Calculated properties

tetragonal ZrNbAu (P4/nmm) by r²SCAN => wavelength at the reflectance minimum 600 nm, reflectance at the dip minimum 50 %
trigonal Rb3Mg2PuCl9 (P-3m1) by r²SCAN+rVV10 => enthalpy of formation -2.27 eV atom⁻¹
orthorhombic HfRhAu2 (Cmcm) by r²SCAN => principal EFG component V_zz at the Hf site -11.1 ×10²¹ V/m², EFG asymmetry parameter η at the Hf site 0.24, size of the Hf NMR quadrupolar coupling C_Q 902 MHz, highest Hf NQR frequency 192 MHz, principal EFG component V_zz at the Rh site 7.09 ×10²¹ V/m², EFG asymmetry parameter η at the Rh site 0.54
tetragonal TaPt4Zn3 (P4/mmm) by r²SCAN => shortest Pt–Zn distance 2.65 Å, shortest Ta–Pt distance 2.80 Å
monoclinic Sr3La2Ge4 (P2_1/c) by r²SCAN => principal EFG component V_zz at the La site -7.41 ×10²¹ V/m², EFG asymmetry parameter η at the La site 0.25, size of the La NMR quadrupolar coupling C_Q 36.9 MHz, highest La NQR frequency 7.86 MHz
γ-sodium aluminate by r²SCAN => cell volume per atom 12.4 Å³ per atom
Ho6Cu16Al7 (Fm-3m) by r²SCAN => free-carrier plasma energy without interband screening 2.33 eV, energy of the lowest plasmon mode 14.92 eV, localized surface plasmon resonance quality factor −ε_1/ε_2 at 633 nm 0.61, solar energy absorption of an opaque layer 35 %, visible transmittance T_vis at a film thickness of 10 nm 32 %, interband ε_2 averaged over 800–2500 nm 58
Zr2Pt3CuSi4 (P-4m2) by r²SCAN => imaginary part of the interband dielectric function at 0.5 eV 27, imaginary part of the interband dielectric function at 0.75 eV 37, imaginary part of the interband dielectric function at 1 eV 29, imaginary part of the interband dielectric function at 1.25 eV 24, imaginary part of the interband dielectric function at 1.5 eV 19, imaginary part of the interband dielectric function at 2 eV 19
CsNaNbF6 (P-31c) by r²SCAN => calculated energy band gap 0.87 eV
rhombohedral K3Er3ZrSe8 (R-3m) by HSE06 (remark: 4f levels left out) => calculated energy band gap 2.16 eV
tetragonal CaIrAuGa2 (P4/nmm) by r²SCAN => mean atoms-in-molecules (AIM) basin volume for Ca 13.9 Å^3, mean atoms-in-molecules (AIM) basin volume for Ir 27.5 Å^3, mean atoms-in-molecules (AIM) basin volume for Au 24.7 Å^3, mean atoms-in-molecules (AIM) basin volume for Ga 15.2 Å^3
monoclinic Ba3Ce2ZrAs6 (C2/m) by r²SCAN+rVV10 => arsenic 4s occupation number per atom 1.6, occupied As 4s band centre relative to the VBM -9.42 eV, arsenic 4p occupation number per atom 4.1, occupied As 4p band centre relative to the VBM -1.44 eV
tetragonal CsRbCdCl4 (I4mm) by r²SCAN+rVV10 => size of the Rb NMR quadrupolar coupling C_Q 2.44 MHz, highest Rb NQR frequency 1.22 MHz, principal EFG component V_zz at the Cd site -3.63 ×10²¹ V/m², EFG asymmetry parameter η at the Cd site 0.00
rhombohedral Ti2SbSe2 (R-3m) by r²SCAN+rVV10 => principal EFG component V_zz at the Ti site -0.66 ×10²¹ V/m², EFG asymmetry parameter η at the Ti site 0.00, size of the Ti NMR quadrupolar coupling C_Q 3.96 MHz, highest Ti NQR frequency 0.848 MHz, principal EFG component V_zz at the Sb site -14.9 ×10²¹ V/m², EFG asymmetry parameter η at the Sb site 0.00
La2Mg3SiP6 (Pnma) by HSE06 => calculated energy band gap 0.63 eV
orthorhombic TaRh6Zn5 (Cmmm) by r²SCAN => electronic DOS at the Fermi energy 0.36 per eV per atom
Ca3MnN4 (Pmn21) by r²SCAN => enthalpy of formation -0.85 eV atom⁻¹
rhombohedral KTl2BiBr6 (R3) by HSE06 => calculated energy band gap 3.96 eV
Y2OBr3 (C2/m) by r²SCAN+rVV10 => cell volume per atom 25.1 Å³ per atom
tetragonal Ba2NiAgN (P4/mmm) by r²SCAN => Ba-5d N(E_F) per eV per Ba atom 0.44, Ni-3d N(E_F) per eV per Ni atom 0.52, Ag-4d N(E_F) per eV per Ag atom 0.015, N-2p N(E_F) per eV per N atom 0.26
rhombohedral CoCrTe6 (R-3) by r²SCAN => calculated energy gap including spin-orbit interaction 0.00 eV
tetragonal SrNiPdGe2 (I-4m2) by r²SCAN => electronic DOS at the Fermi energy 0.59 per eV per atom
cubic Nb6AuIn (Pm-3) by r²SCAN => imaginary part of the interband dielectric function at 3 eV 19, imaginary part of the interband dielectric function at 5 eV 8.2
orthorhombic Rb2GaAlS4 (Fddd) by r²SCAN+rVV10 => effective mass of electrons along the crystallographic a axis 0.36 m₀, electron effective mass along b 0.47 m₀, electron mass parallel to the c-axis 0.58 m₀